DFT results

V2N in P-31m, oxygen trapped by the vanadium vacancy | r²SCAN (remark: not checked against measurements) | log10 of the vacancies per host atom needed to trap half of the O (100 °C) -15.1 | log10 of the vacancies per host atom needed to trap half of the O (400 °C) -8.6 | log10 of the vacancies per host atom needed to trap half of the O (800 °C) -5.5